Simulation summary

Task: estimate the PBEsol + Boltzmann transport with a constant relaxation time result for LaNiGa (P21/c) (r2SCAN structure, axes a < b < c) (remark: the same calculation in r2SCAN missed its lab check on Hall coefficients for a constant mean free path).
Answer: direction-averaged ordinary low-field Hall coefficient R_H at 295 K (negative for electrons) -0.323 ×10⁻¹⁰ m³/C